DFT results

| formula | space group | method | magnetic moment per atom [μB per atom] |
|---|---|---|---|
| Sr2CoWO6 | P-1 | r²SCAN+U | 0.00 |